Computed values

When Au2RbCs3P2 [Pm, No. 6] (biaxial ε∥ = +3%, (001) plane) is calculated with r2SCAN+SOC, the computed smallest direct gap is 1.069 eV.